{"formula": "RuRh4", "sg": "I4/m", "xc": "r2SCAN", "interband contribution to ε2 at 3 eV": 18, "interband contribution to ε2 at 5 eV": 3.9}
{"formula": "hexagonal CaRh3Sn2", "sg": "P6/mmm", "xc": "r2SCAN", "interband contribution to ε2 at 0.5 eV": 32, "interband contribution to ε2 at 0.75 eV": 15, "interband contribution to ε2 at 1 eV": 19, "interband contribution to ε2 at 1.25 eV": 28, "interband contribution to ε2 at 1.5 eV": 23, "interband contribution to ε2 at 2 eV": 12}
{"formula": "YAu4Bi", "sg": "F-43m", "xc": "r2SCAN", "interband contribution to ε2 at 3 eV": 17, "interband contribution to ε2 at 5 eV": 6.2}
{"formula": "rhombohedral SnP3 (tin triphosphide)", "sg": "R-3m", "xc": "r2SCAN", "interband contribution to ε2 at 0.5 eV": 6.7, "interband contribution to ε2 at 0.75 eV": 9.7, "interband contribution to ε2 at 1 eV": 16, "interband contribution to ε2 at 1.25 eV": 19, "interband contribution to ε2 at 1.5 eV": 11, "interband contribution to ε2 at 2 eV": 11}
{"formula": "monoclinic Hf2NiGeSi", "sg": "C2/m", "xc": "r2SCAN", "interband contribution to ε2 at 3 eV": 14, "interband contribution to ε2 at 5 eV": 11}
{"formula": "tetragonal ScNb2Ge2", "sg": "P4/mbm", "xc": "r2SCAN", "interband contribution to ε2 at 3 eV": 17, "interband contribution to ε2 at 5 eV": 11}
{"formula": "orthorhombic NbMo2Si6", "sg": "C222", "xc": "r2SCAN", "interband contribution to ε2 at 0.5 eV": 22, "interband contribution to ε2 at 0.75 eV": 12, "interband contribution to ε2 at 1 eV": 6.3, "interband contribution to ε2 at 1.25 eV": 5.4, "interband contribution to ε2 at 1.5 eV": 13, "interband contribution to ε2 at 2 eV": 22}
{"formula": "monoclinic MgCuAl3", "sg": "P2_1/m", "xc": "r2SCAN", "interband contribution to ε2 at 3 eV": 11, "interband contribution to ε2 at 5 eV": 3.2}
{"formula": "Mg2Pd5SnSi2", "sg": "P4/mbm", "xc": "r2SCAN", "interband contribution to ε2 at 3 eV": 8.2, "interband contribution to ε2 at 5 eV": 6.6}
{"formula": "orthorhombic Mn3C (trimanganese carbide)", "sg": "Cmcm", "xc": "r2SCAN", "interband contribution to ε2 at 0.5 eV": 39, "interband contribution to ε2 at 0.75 eV": 31, "interband contribution to ε2 at 1 eV": 27, "interband contribution to ε2 at 1.25 eV": 27, "interband contribution to ε2 at 1.5 eV": 25, "interband contribution to ε2 at 2 eV": 22}
{"formula": "La2Ir9B6", "sg": "P6/mmm", "xc": "r2SCAN", "interband contribution to ε2 at 0.5 eV": 18, "interband contribution to ε2 at 0.75 eV": 14, "interband contribution to ε2 at 1 eV": 16, "interband contribution to ε2 at 1.25 eV": 23, "interband contribution to ε2 at 1.5 eV": 17, "interband contribution to ε2 at 2 eV": 12}
{"formula": "Sr2ZnReO6", "sg": "I4/m", "xc": "r2SCAN", "interband contribution to ε2 at 3 eV": 1.6, "interband contribution to ε2 at 5 eV": 3.8}
{"formula": "tetragonal Nb5Rh4Au", "sg": "P4/mmm", "xc": "r2SCAN", "interband contribution to ε2 at 3 eV": 19, "interband contribution to ε2 at 5 eV": 14}
{"formula": "ScRhPtCu", "sg": "F-43m", "xc": "r2SCAN", "interband contribution to ε2 at 0.5 eV": 8.7, "interband contribution to ε2 at 0.75 eV": 41, "interband contribution to ε2 at 1 eV": 52, "interband contribution to ε2 at 1.25 eV": 37, "interband contribution to ε2 at 1.5 eV": 30, "interband contribution to ε2 at 2 eV": 26}
{"formula": "monoclinic TaIr", "sg": "P2_1/m", "xc": "r2SCAN", "interband contribution to ε2 at 0.5 eV": 27, "interband contribution to ε2 at 0.75 eV": 26, "interband contribution to ε2 at 1 eV": 23, "interband contribution to ε2 at 1.25 eV": 22, "interband contribution to ε2 at 1.5 eV": 24, "interband contribution to ε2 at 2 eV": 22}
{"formula": "tetragonal Sr2Mg4Sn3Ge", "sg": "P-4m2", "xc": "r2SCAN", "interband contribution to ε2 at 3 eV": 22, "interband contribution to ε2 at 5 eV": 5.0}
{"formula": "orthorhombic Sc6IrGa5", "sg": "Cmmm", "xc": "r2SCAN", "interband contribution to ε2 at 0.5 eV": 40, "interband contribution to ε2 at 0.75 eV": 42, "interband contribution to ε2 at 1 eV": 36, "interband contribution to ε2 at 1.25 eV": 41, "interband contribution to ε2 at 1.5 eV": 38, "interband contribution to ε2 at 2 eV": 22}
{"formula": "hexagonal CaYPd4Ga2", "sg": "P-6m2", "xc": "r2SCAN", "interband contribution to ε2 at 3 eV": 7.0, "interband contribution to ε2 at 5 eV": 5.3}
{"formula": "rhombohedral Mg3Rh2Ga2", "sg": "R-3m", "xc": "r2SCAN", "interband contribution to ε2 at 0.5 eV": 64, "interband contribution to ε2 at 0.75 eV": 28, "interband contribution to ε2 at 1 eV": 18, "interband contribution to ε2 at 1.25 eV": 14, "interband contribution to ε2 at 1.5 eV": 11, "interband contribution to ε2 at 2 eV": 14}
{"formula": "tetragonal LaCuGa6", "sg": "P4/mmm", "xc": "r2SCAN", "interband contribution to ε2 at 0.5 eV": 128, "interband contribution to ε2 at 0.75 eV": 59, "interband contribution to ε2 at 1 eV": 39, "interband contribution to ε2 at 1.25 eV": 30, "interband contribution to ε2 at 1.5 eV": 27, "interband contribution to ε2 at 2 eV": 24}
{"formula": "Ba2PtAu3Ga4", "sg": "P-4m2", "xc": "r2SCAN", "interband contribution to ε2 at 0.5 eV": 60, "interband contribution to ε2 at 0.75 eV": 59, "interband contribution to ε2 at 1 eV": 39, "interband contribution to ε2 at 1.25 eV": 31, "interband contribution to ε2 at 1.5 eV": 25, "interband contribution to ε2 at 2 eV": 18}
{"formula": "hexagonal Ba2YZn6", "sg": "P6/mmm", "xc": "r2SCAN", "interband contribution to ε2 at 3 eV": 6.4, "interband contribution to ε2 at 5 eV": 4.2}
{"formula": "hexagonal Ba2Au3Ga6", "sg": "P-62m", "xc": "r2SCAN", "interband contribution to ε2 at 3 eV": 12, "interband contribution to ε2 at 5 eV": 5.0}
{"formula": "trigonal TaRe3Be8", "sg": "P3m1", "xc": "r2SCAN", "interband contribution to ε2 at 3 eV": 22, "interband contribution to ε2 at 5 eV": 12}